Within GGA-PBEsol, Ru2CuAl3 [Cmmm] (remark: without LO-TO splitting) is found to have a highest Γ-point phonon frequency of 391 cm⁻¹.
Within r²SCAN, chalcopyrite ZnSnN2 [I-42d] (remark: without LO-TO splitting) is found to have a highest Γ-point phonon frequency of 661 cm⁻¹.
BiMgNaO4 [I-4] (under an applied pressure of 20 GPa) was studied in HSE (remark: without LO-TO splitting), where its highest Γ-point phonon frequency equals 694 cm⁻¹.
Al3Ga2As5 [I-4m2] was studied in GFN1-xTB (tight binding) (remark: without LO-TO splitting), where its highest Γ-point phonon frequency equals 360 cm⁻¹.
Within GGA-PBEsol, Ca4AuCu [I422] (+1% biaxial strain in the (001) plane) (remark: without LO-TO splitting) is found to have a highest Γ-point phonon frequency of 189 cm⁻¹.
BaSb [P-6m2] was studied in r²SCAN (remark: without LO-TO splitting), where its highest Γ-point phonon frequency equals 139 cm⁻¹.
Within GGA-PBEsol, Al2PSbO8 [Cmmm] (remark: without LO-TO splitting) is found to have a highest Γ-point phonon frequency of 878 cm⁻¹.
Co4RhHf [F-43m] was studied in MACE-MPA-0 (machine-learned potential) (remark: without LO-TO splitting), where its highest Γ-point phonon frequency equals 257 cm⁻¹.
Within MACE-MPA-0 (machine-learned potential), Sr4PbSe5 [I4/m] (remark: without LO-TO splitting) is found to have a highest Γ-point phonon frequency of 135 cm⁻¹.
Within r²SCAN, NbTaHfC2 [Imm2] (biaxially strained by -2% in the (001) plane) (remark: without LO-TO splitting) is found to have a highest Γ-point phonon frequency of 678 cm⁻¹.
Within GFN1-xTB (tight binding), TaTi7C4 [R3m] (remark: without LO-TO splitting) is found to have a highest Γ-point phonon frequency of 654 cm⁻¹.
Within r²SCAN, SrPb3S4 [R-3m] (-0.5% uniaxial strain along [1-100]) (remark: without LO-TO splitting) is found to have a highest Γ-point phonon frequency of 251 cm⁻¹.